{"compound": "BaSrZnP2", "space_group": "Cmc21", "method": "r2SCAN", "bandgap at T = 300 K calculated with r²SCAN+rVV10 [eV]": 0.81}